Calculated properties

With r²SCAN+rVV10 with HSE06 band edges, we obtain for Fm-3m SrF2(110) on I-42m Cu2CdSnS4(001) a valence band offset Ev(SrF₂) − Ev(Cu₂CdSnS₄) of -3.91 eV and a conduction band offset Ec(SrF₂) − Ec(Cu₂CdSnS₄) of 4.09 eV.
With r²SCAN+rVV10 with HSE06 band edges, we obtain for P-3m1 MgCl2(0001) on P-3m1 Hf2N2S(0001), fit 2 a valence band offset Ev(MgCl₂) − Ev(Hf₂N₂S) of -3.09 eV and a conduction band offset Ec(MgCl₂) − Ec(Hf₂N₂S) of 2.16 eV.
Calculations on the BaNb₂O₆(001) (C222₁)/ScNbO₄(111̄) (P2/c) interface with r²SCAN+rVV10 yield a W_sep of 1.53 J m-2 and a minimum atom–atom distance between film and substrate of 1.95 Å.
Calculations on Y₃Ni₂RuAl₃ in P6̄2m with DFT-r2SCAN yield a density ρ of 5.63 g/cm^3, an energy above the lowest-energy combination of other phases of 49 meV/atom, a cohesion energy of 4.86 eV atom⁻¹ and a DOS at the Fermi level of 0.74 per eV per atom.
Calculations on a SiO₂(101̄0) (P3₂21)/SiC(110) (F4̄3m) stack with r²SCAN+rVV10 with HSE06 band edges yield a valence band offset Ev(SiO₂) − Ev(SiC) of -2.60 eV and a conduction band offset Ec(SiO₂) − Ec(SiC) of 3.04 eV. Measurements on the interface of SiO2 with SiC (3C) find a valence band offset of 2.9 eV (SiC's edge is the higher). Measurements on the interface of SiO2 with SiC (4H) find a conduction band offset of 2.7 eV (SiO2's edge is the higher).
With r²SCAN+rVV10, we obtain for P63/mcm Sc5Si3(10-10) on P4mm BaTiO3(110) (remark: this method failed a lab check: work of separation) a W_sep of 2.40 J m-2.
Calculations on Nb₆Ga₃N₂ in P3̄1m with DFT-r2SCAN yield a bulk modulus B of 183 GPa.
With r²SCAN+rVV10, we obtain for the Co(100) (Fm3̄m)/C(100) (Fd3̄m) interface, coincidence cell 2 a minimum atom–atom distance between film and substrate of 1.97 Å.